Computed values

We ran DFT (PBEsol) on randomly placed S atoms on W sites in W (Im-3m) (12.0 per 100 lattice sites) (remark: not fully relaxed) and found that its RMS atomic displacement from lattice sites is 0.20 angstrom and its greatest principal strain in any simulation cell with respect to the perfect crystal of equal volume, uncertain by ≤2 points is 1.5 %.
We ran DFT (PBEsol) on antisite disorder in Al3V (No. 139) (D0₂₂ structure, antisite disorder with LRO S = 0.00 (1 ordered, 0 random), initial magnetic moments parallel) (remark: a cell changed shape, which a film might not allow) and found that its RMS atomic displacement from lattice sites is 0.11 angstrom and its greatest principal strain in any simulation cell with respect to the perfect crystal of equal volume, uncertain by ≤2 points is 6.4 %.
When randomly placed Ga atoms on Cu sites in Cu (No. 225) (c = 12.0/100 per lattice site) is calculated with DFT (PBEsol), the RMS atomic displacement from lattice sites is 0.05 angstrom and the greatest principal strain in any simulation cell with respect to the perfect crystal of equal volume, uncertain by ≤2 points is 0.6 %.
When randomly placed Pd atoms on Ti sites in TiSi2 (No. 70) (36% of Ti sites, equivalent to 11.9 per 100 total lattice sites) is calculated with DFT (PBEsol), the RMS atomic displacement from lattice sites is 0.16 angstrom and the greatest principal strain in any simulation cell with respect to the perfect crystal of equal volume, uncertain by ≤2 points is 2.3 %.
When randomly placed Al atoms on Si sites in NiSi (Pnma) (12.0 per 100 lattice sites, or 24% of the Si sites) is calculated with DFT (PBEsol) (remark: a cell changed shape, which a film might not allow), the RMS atomic displacement from lattice sites is 0.11 angstrom and the greatest principal strain in any simulation cell with respect to the perfect crystal of equal volume, uncertain by ≤2 points is 4.6 %.